First-principles data

Formula, Symmetry, System, Method, Remark, Result
monoclinic BaBiO3, C2/m, -, revTPSS, -, density of states N(E) averaged over approximately EF ± 0.2 eV 0.048 states/eV per atom
SnPbGe2, P3m1, -, PBE+SOC, -, density of states N(E) averaged over approximately EF ± 0.2 eV 0.117 states/eV per atom
IrNi3GeSi3, Pm, -, DFT-PBEsol, -, density of states N(E) averaged over approximately EF ± 0.2 eV 0.278 states/eV per atom
ZrSnSe4, P2/m, (100) in-plane biaxial strain of +3%, PBE+D3(BJ), "doubtful: the k-mesh, or the interpolation on it, may be too coarse", density of states N(E) averaged over approximately EF ± 0.2 eV 0.235 states/eV per atom
ordered Hf0.25Ti0.75Si, Pm, "under biaxial strain of -4.5% in the (001) plane, other dimensions fixed", MS2, -, density of states N(E) averaged over approximately EF ± 0.2 eV 0.261 states/eV per atom
InB3N3Sb, Pmm2, under 8 GPa pressure, r2SCAN+rVV10, doubtful, density of states N(E) averaged over approximately EF ± 0.2 eV 0.227 states/eV per atom
WNbTe4, -, "freestanding sheet, +2% in-plane biaxial strain", DFT-PBEsol, -, density of states N(E) averaged over approximately EF ± 0.2 eV 0.682 states/eV per atom; ΔE vs. the undeformed cell 7.937 meV/atom; mean normal membrane stress (tension positive) 1.679 N/m
SnCd2Se3, I4/mmm, -, DFT-PBE, -, density of states N(E) averaged over approximately EF ± 0.2 eV 0.191 states/eV per atom